First-principles data

formula	symmetry	system	method	remark	result
Cd2SeTe	R3m	+2% biaxial strain in the (0001) plane	PBEsol	-	atomic volume 31.9 A^3/atom
CuGaSeTe	P4/mmm, tetragonal	-	PET-OMAD-S (machine-learned potential)	-	atomic volume 19.9 A^3/atom
BaSr2P2O8	R-3m, rhombohedral	biaxially strained by +1.5% in the (0001) plane	RPBE	-	electron band mass 0.43 m₀
NaZnBO3	C2/c, monoclinic	-	PBEsol	-	hole conductivity effective mass (directional harmonic mean) 1.379 m₀
TaNbTe5	Pm, monoclinic	-	LDA	doubtful: it includes the strain energy of another functional's geometry	ΔHf 0.04 eV atom⁻¹
AsGa2Al5N8	P-42m, tetragonal	-	PBE	-	atomic volume 11.5 A^3/atom
Pb6C5Ge	P31m, trigonal	-	PBE+D3(BJ)	-	ΔHf 1.29 eV atom⁻¹
MgZnSnO4	Imma, orthorhombic	under 3 GPa	PBEsol	-	atomic volume 11.5 A^3/atom
Ti5Mo2C3N4	Cm, monoclinic	biaxially strained by -1.5% in the (001) plane	PBE	-	calculated band gap 0.00 eV
Li2ClF	P4/mmm, tetragonal	uniaxial [100] strain of +3%, laterally clamped	GW (G₀W₀@PBE)	-	calculated band gap 9.57 eV
K2WO4	C2/m	at 12 GPa	PBE	doubtful	electron band mass 2.33 m₀
MnNi2GaSn	Pnma, orthorhombic	-	PBE	-	ΔHf -0.17 eV atom⁻¹